cation-deficient wurtzite ZnO with 4.17% of cation sites vacant to compensate Sc on 8.33% of cation sites, cell and ions relaxed to zero stress, one Zn$_{42}$Sc$_{4}$O$_{48}$ SQS cell, single ferroelectric domain by hybrid DFT (HSE06) (remark: not checked against measurements; functionals disagree widely) -> piezoelectric tensor element e33 2.52 C/m2
α-quartz SiO$_{2}$(0001) with 9.7 geminal silanols/nm² and 5.6 added HCl/nm², one impact of a neutral 25 eV Ar atom, vertical incidence, aimed 0.1 Å from the highest Si, line passing 1.22 Å from an Cl at z = +0.6 Å and 0.10 Å from an Si at z = −1.1 Å (z up from the top), slab 0 K, depth below the host's top atom, negative above by r2SCAN molecular dynamics (remark: the total energy wasn't well conserved; one trajectory, not a mean) -> kinetic energy of the target slab 1.2 fs into the simulation 0.00 eV, kinetic energy of the target slab 7.1 fs into the simulation 0.00 eV, kinetic energy of the target slab 13 fs into the simulation 0.01 eV, kinetic energy of the target slab 19 fs into the simulation 0.38 eV, kinetic energy of the target slab 24.1 fs into the simulation 2.67 eV, kinetic energy of the target slab 26.9 fs into the simulation 5.03 eV
silicon (Si), C–Te complex (C$_{Si}$–Te$_{Si}$), charge +1, spin 1/2, about C3v symmetry, nucleus: Si with 4 Si at 2.34 to 2.41 Å, 3.76 Å from the atom with the most spin, mean of 6 alike by PBEsol on HSE06 geometries (remark: sensitive to the k-mesh) -> atomic spin population (Voronoi partitioning) 0.009 electrons
zircon (ZrSiO$_{4}$), N–P complex (N$_{O}$–P$_{Si}$), charge +1, Cs symmetry, atom: the defect's N, with 1 P, 2 Zr and 4 O as neighbours by DFT (r2SCAN) -> single-atom spring constant k$_{max}$ along the stiffest direction with all other atoms clamped 42.8 eV/Å², second-largest eigenvalue of the single-atom Hessian (all other atoms frozen) 11.1 eV/Å², lowest eigenvalue of the single-atom Hessian (all other atoms frozen) 6.80 eV/Å²
Zn monomer at a close-packed step on Al(100) by DFT-PBEsol (remark: the same calculation in r2SCAN+rVV10 missed its lab check on metal adatoms) -> adsorption energy at the step foot, relative to the free atom (negative = bound) -1.497 eV
amorphous phase of In-Ga-Zn-O with 4:2:3 cation stoichiometry, In atom (bonded to 6 O; 3.46 Å from the defect) at an O vacancy holding one H (charge -1; as H on metal; the missing O was bonded to 1 In, 1 Ga and 2 Zn; nearest metals Zn at 1.6 Å, Ga at 1.7 Å, Zn at 2.0 Å, In at 2.6 Å and Zn at 3.2 Å) by LAK on r2SCAN geometries (remark: such values missed their lab check, which had only other elements; a learned potential made the glass; it may ionize in a larger cell; metals trap two of the electrons, and in HSE06 such forms are almost never as stable as charge +1) -> ¹¹⁵In quadrupole coupling C_Q (eQV_zz/h) -162 MHz
the gas-phase ligand exchange AlH(C2H5)2 + AlH3 → AlH2(C2H5) + AlH2(C2H5) by collision theory for hard spheres 5 Å across (remark: not checked against measurements; no saddle was found, and the real rate may be far lower; the pair may be trapped as a complex) -> log10 of an upper limit on the rate constant (cm³ molecule⁻¹ s⁻¹) at 100 °C in the high-pressure limit -9.4, log10 of an upper limit on the rate constant (cm³ molecule⁻¹ s⁻¹) at 200 °C in the high-pressure limit -9.3, log10 of an upper limit on the rate constant (cm³ molecule⁻¹ s⁻¹) at 300 °C in the high-pressure limit -9.3, log10 of an upper limit on the rate constant (cm³ molecule⁻¹ s⁻¹) at 400 °C in the high-pressure limit -9.2
H interstitial close to the Ge(001)/GeO$_{2}$ interface, site in a-GeO$_{2}$ at 0.3 Å from interface no. 2, bound to 1 O in the +1 state and to 1 Ge in the -1 state by TASK (remark: one site in one model; one charge is only metastable; its rebonding leaves an atom further out short of a bond; the same calculation in HSE06 missed its lab check) -> energy of the +1/0 charge transition level above the valence-band maximum of germanium 1.27 eV, energy of the +1/-1 charge transition level above the valence-band maximum of germanium 0.82 eV
unpassivated Ge(111)-2×2 surface with germanium adatoms, reaction Ga(C2H5)3(g) → Ga(C2H5)2* + C2H5* (dissociative adsorption; Ga(C2H5)2 goes to the Ge rest atom and C2H5 to the Ge adatom) at an adatom and the nearest rest atom (bare Ge and bare Ge), 1.66 nm² simulation cell by r2SCAN+rVV10 -> difference in zero-point energy between the transition state and the adsorbed state -0.02 eV, difference in zero-point energy between the transition state and the separated reactants -0.03 eV, zero-point energy correction to the adsorption energy before reaction -0.01 eV, zero-point energy correction to the reaction energy from the separated reactants to the product 0.03 eV
RuSi (Pm-3m), in uniaxial strain normal to (100), lateral lattice held by DFT (r2SCAN) (remark: run without spin, though a magnetic state lies lower at the highest stress; past the first instability in r2SCAN) -> minimum Ru–Si distance at maximum stress among atoms that are neighbors in the unstrained crystal 2.92 angstrom, d$_{max}$(Ru–Si) at peak stress over pairs that are neighbors at zero strain 2.92 angstrom
elementary step COOH(ad) → CO(ad) + OH(ad) on HfSi(210) terminated by Si atoms (axis order b < c < a) by rev-vdW-DF2 (remark: this method missed its lab check) -> forward barrier E$_{a}$,fwd, referenced to the adsorbed reactant 0.24 eV
MoCl$_{4}$···H$_{2}$S precursor complex on the gas-phase oxidative-addition pathway to MoH(SH)Cl$_{4}$, triplet multiplicity by PW6B95-D3(BJ)//ωB97X-D3(BJ) (remark: not checked against measurements) -> enthalpy change from the free reactants at 298 K -45.1 kJ/mol
amorphous phase of In-Ga-Zn-O with 2:1:3 cation stoichiometry, O atom (bonded to 2 In and 2 Zn; 2.88 Å from the defect) at an O vacancy holding one H (charge -1; as H on metal; the missing O was bonded to 1 In, 1 Ga and 1 Zn; nearest metals Zn at 1.7 Å, Ga at 1.7 Å, In at 2.3 Å, In at 2.8 Å and Zn at 3.2 Å) by DFT (r2SCAN) (remark: not checked against measurements; a learned potential made the glass; it may ionize in a larger cell; metals trap two of the electrons, and in HSE06 such forms are almost never as stable as charge +1; without the cell's charged background, about 0.2 eV higher per unit of positive charge; with the core hole its sign may differ) -> initial-state O 1s binding energy relative to the average for oxygen in the defect-free film -0.12 eV, initial-state O 1s core-level binding energy shift relative to the same atom in the defect-free structure -0.28 eV
BaF2(111), reaction Ba(OCH3)2* → Ba vacancy + Ba(OCH3)2(g) at a top Ba atom (originally bonded to 7 F), 1.48 nm² cell by r2SCAN+rVV10 (remark: not checked against measurements) -> desorption energy (E$_{des}$) of the etch product 5.72 eV
P21/c Hf$_{0.5}$Zr$_{0.5}$O$_{2}$ with 6.25% of the cations replaced by Al and 6.25% by Ta, in-plane cell vectors of the polar phase's (001) plane scaled by +2% biaxial strain, own orientation of lowest energy, one special quasi-random Hf$_{14}$Zr$_{14}$Al$_{2}$Ta$_{2}$O$_{64}$ cell by HSE06 on r2SCAN+rVV10 geometries (remark: not checked against measurements) -> theoretical electronic band gap (counting any defect levels) 5.21 eV
amorphous In-Ga oxide (In:Ga = 1:5), O atom (bonded to 3 Ga; 3.70 Å from the defect) at interstitial H (charge -1; as a hydroxyl; nearest metals Ga at 2.3 Å, Ga at 2.5 Å, Ga at 2.6 Å, Ga at 2.7 Å and Ga at 2.7 Å) by DFT (r2SCAN) (remark: such values missed their lab check; a learned potential made the glass; metals trap two of the electrons, and in HSE06 such forms are almost never as stable as charge +1; includes a lasting rearrangement of the glass) -> ¹⁷O quadrupole coupling C_Q (eQV_zz/h) 6.44 MHz, η$_{Q}$ 0.32
the reaction Sc(Me-amd)Cp2* + H* → Sc(Me-amd)(Cp)* + CpH* on Sc/Si-terminated ScSi(010) (axes c < a < b), Me-amd: N,N'-dimethylacetamidinate by optB88-vdW//rev-vdW-DF2 (remark: the same calculation in rev-vdW-DF2 missed its lab check; an adsorbate's ring lies on the surface, and has nearly left its metal; the path may rise further; only an estimate, as no saddle converged) -> E$_{a}$ relative to separately adsorbed reactants 2.23 eV
zinc orthostannate (Zn$_{2}$SnO$_{4}$) (P4$_{1}$22, No. 91), Zr incorporated on the Zn sublattice, Wyckoff 4a site, 6-fold coordinated by O, mean neighbour distance 2.13 Å by DD-RSH-CAM (remark: a further charge may be stable) -> highest stable defect charge state 2 e, lower end of the stable charge-state range 0.00 e
an extra S atom in amorphous W2N, in one cell, at the most stable site, with nearby atoms W 2.37, W 2.40, W 2.44, W 2.54, W 2.55, N 2.61, N 2.63, W 2.71 Å away, without zero-point energy by RPBE on rescaled r2SCAN geometries (remark: not checked against measurements; a most stable site has a host atom moved to another place, and a lower one may have been missed; a learned potential made the glass) -> absorption energy per atom at the most stable site relative to triplet-state S$_{2}$ gas -1.12 eV
amorphous InZnO_x (In/Zn = 2/1), O atom (bonded to 2 In and 1 Zn at 1.89 to 2.16 Å), quenched structure 4, no defects by LAK on r2SCAN geometries (remark: such values missed their lab check; a learned potential made the glass) -> ¹⁷O quadrupole coupling C_Q (eQV_zz/h) 3.22 MHz
copper (Cu) (Fm$\bar{3}$m, No. 225), interstitial C paired with V substituting for Cu, supercell of 108 sites, pair distance 1.83 Å, 4 shared host neighbours, C with 5 neighbouring Cu by DFT (r2SCAN) -> relaxation volume change ΔV$_{rel}$ on pairing -1.1 Å^3, maximum displacement d$_{max}$ of the host atoms 0.15 angstrom, q$_{Bader}$(V) 1.15 e, minimum V-Cu distance 2.51 angstrom, distance of the vanadium atom from its nominal lattice position 0.10 angstrom, q$_{Bader}$(C) -1.10 e
reaction RhCl3* → RhCl2* + Cl* on Si-terminated MnP-type RhSi(011) (axes b < a < c) precovered with 7.6 CH3 per nm², periodic surface cell of 1.58 square nanometres by r2SCAN+rVV10//rev-vdW-DF2 (remark: the same calculation in rev-vdW-DF2 missed its lab check on clean surfaces' barriers; the layer rearranges into a higher form than its reference, and a lower one may exist; the search may have missed a lower arrangement of the layer) -> forward barrier E$_{a}$,fwd, referenced to the adsorbed reactant 0.42 eV, saddle-point energy with respect to the gaseous reactant -2.26 eV, change in apparent activation energy relative to the clean surface, both measured from the gas phase 2.25 eV
clean (100) surface of TiN, Cl atom (bonded to Si) of intact adsorbed SiH3Cl, adsorbed at a surface density of 0.86 × 10¹⁴ per cm² by r2SCAN ΔSCF on r2SCAN+rVV10 geometries (remark: not checked against measurements; at best metastable, as a reacted form is lower; the hole is probably overscreened in this small cell; a charge-transfer final state, so the main line may lie higher) -> ΔBE(Cl 2p3/2) vs. Cl bonded to Si in SiH$_{3}$Cl(g) (adsorbate-free surface work function Φ added) -4.23 eV, electronic relaxation part of the work-function-corrected chlorine 2p3/2 XPS shift vs. Cl attached to Si in SiH$_{3}$Cl vapour (Φ of the adsorbate-free surface added) -2.08 eV
vacuum-separated Hf$_{0.5}$Zr$_{0.5}$O$_{2}$ ($\bar{1}$11) slab containing 6 cation layers and constructed from the monoclinic structure (space group P21/c), Hf/Zr alternating plane by plane, after adsorption of 2 H$_{2}$O per side per 44 Å² cell by LDA on r2SCAN+rVV10 geometries (remark: not checked against measurements; sensitive to the arrangement of H) -> absolute vacuum-level difference between the two surfaces 0.03 eV